{"formula": "Zn₃SrBa₃Br₁₄", "sg": "P31m", "xc": "r²SCAN", "hole effective mass mh* harmonically averaged over directions [m_0]": 1.348}
{"formula": "HfS3", "sg": "P21/m", "case": "+3% uniaxial strain along [100], other dimensions held", "xc": "rev-vdW-DF2", "remark": "doubtful", "hole effective mass mh* harmonically averaged over directions [m_0]": 0.765}
{"formula": "C12H18Cd2Cl4N6Te2", "sg": "P-1", "xc": "HSE06+D3", "remark": "doubtful", "hole effective mass mh* harmonically averaged over directions [m_0]": 1.492}
{"formula": "AlScHgSe₂Te₂", "sg": "C2", "xc": "r²SCAN", "hole effective mass mh* harmonically averaged over directions [m_0]": 1.110}
{"formula": "C₁₈H₁₂P₄", "sg": "P1̄", "xc": "LDA", "hole effective mass mh* harmonically averaged over directions [m_0]": 1.750}
{"formula": "ZnPb₄SeTe₄", "sg": "R3m", "xc": "r²SCAN", "remark": "doubtful: this method may have relaxed the cell to another structure than the given one", "hole effective mass mh* harmonically averaged over directions [m_0]": 2.077}
{"formula": "C5H10N10O2", "sg": "P-1", "xc": "r2SCAN+D3(BJ)", "hole effective mass mh* harmonically averaged over directions [m_0]": 4.401}
{"formula": "MoHgBa₂O₆", "sg": "I4/m", "xc": "optB88-vdW", "remark": "doubtful", "hole effective mass mh* harmonically averaged over directions [m_0]": 0.737}
{"formula": "Ga₂Zn₃Se₆", "sg": "R3", "case": "(101̄0) biaxial strain, ε = +1%", "xc": "PBEsol", "hole effective mass mh* harmonically averaged over directions [m_0]": 0.458, "strain energy per atom [meV/atom]": 1.185, "average in-plane normal stress (+ tensile, − compressive) [GPa]": 0.922}
{"formula": "ordered Hg₀.₅Cd₀.₅S", "sg": "R3m", "xc": "r²SCAN", "hole effective mass mh* harmonically averaged over directions [m_0]": 0.178}
{"formula": "CI₂Se₄", "sg": "Pna2₁", "xc": "vdW-DF3-opt1", "hole effective mass mh* harmonically averaged over directions [m_0]": 1.737}
{"formula": "scheelite-type PbWO4", "sg": "I41/a", "case": "+0.5% uniaxial strain along [001]", "xc": "LDA", "hole effective mass mh* harmonically averaged over directions [m_0]": 1.536}